DFT results

Within r2SCAN meta-GGA, EuSi2 (P6/mmm) is found to have a G of 28 GPa and a Young's modulus of 74 GPa.